Computed values

PET-OMat-S (machine-learned potential) predicts that a neutral zirconium-on-titanium antisite defect (Zr$_{Ti}$) in HfZr$_2$TiN$_4$ (space group I$\bar{4}$m2, No. 119) (32-atom cell, from the pure elements) has a ΔE$_f$ of -0.2 eV.
r²SCAN+rVV10 gives the (11$\bar{2}$0) facet of CoRhF$_6$ (space group R$\bar{3}$, No. 148) (5.0 Å film) a net spin moment of 0.5 Bohr magnetons per atom.
revTPSS predicts that an indium atom occupying a tin lattice site (In$_{Sn}$) (next to 1 Ge and 3 Sn) in Sn$_5$Ge$_7$ (space group P3, No. 143) (1 in 15) has a mean density of states in a window of roughly ±0.4 eV centred on E$_F$ of 0.141 states/eV per atom.
DFT-r2SCAN predicts that Li substituting for Mg in Mg2Rh (space group I4/mcm) (1 in 16) has a cell parameter a of 6.137 Å, a cell length c of 5.809 Å, an average bond length at the dopant site (4 nearest neighbors) of 2.669 Å and a change in cell volume per atom of -0.849 %.
HSEsol predicts that the (001) facet of TaPd$_2$ (space group I4/mmm, No. 139) (8.4 Å film) has a WF of 5.4 eV.
DFT-r2SCAN predicts that a neutral molybdenum monovacancy (v$_{Mo}$) in V$_2$MoSi (space group Ama2, No. 40) (32-atom cell) has a mean density of states in a window of roughly ±0.4 eV centred on E$_F$ of 0.723 states/eV per atom.
r²SCAN+D3(BJ) predicts that the (11$\bar{2}$0) facet of TiAgIn (space group P6$_3$/mmc, No. 194) (9.3 Å film) has a WF of 4.5 eV.
DFT-r2SCAN gives an antimony atom occupying a calcium lattice site (Sb$_{Ca}$) in Ca$_6$TaO$_8$ (space group Fm$\bar{3}$m, No. 225) (16.7% Sb) a mean density of states in a window of roughly ±0.4 eV centred on E$_F$ of 0.001 states/eV per atom.
DFT (LDA) predicts that a zirconium atom occupying a tin lattice site (Zr$_{Sn}$) in Hf$_2$SnSSe$_5$ (space group P3m1, No. 156) (1 in 4) (remark: doubtful: it includes the strain energy of another functional's geometry) has a substitution energy of -2.4 eV.
DFT-PBEsol gives the (10$\bar{1}$0) facet of MnHfSb$_2$ (space group P$\bar{3}$m1, No. 164) (13.7 Å film) a net spin moment of 0.9 Bohr magnetons per atom.
DFT-HSE06 gives Si substituting for P in KH2CoPO5 (space group Pmn21) (1 in 4) (remark: doubtful: the cell isn't fully relaxed) a calculated largest energy gap near the Fermi level of 1.837 eV, a calculated HOMO-LUMO energy gap ΔE$_{HL}$ of 1.837 eV, a total magnetic moment per cell of 13 μ_B and a largest single-site spin moment (m$_{max}$) of 3.151 μ_B.
HSE12s predicts that the (110) facet of BaCaCdPAs (space group Cmc2$_1$, No. 36) (12.7 Å film) has an IP of 3.2 eV.